Computed values

| formula | space group | system | theory | vacuum work function [eV] |
|---|---|---|---|---|
| Al4Cu5 (110) | I4/mmm | film thickness 16.7 Å | GGA-PBEsol | 4.52 |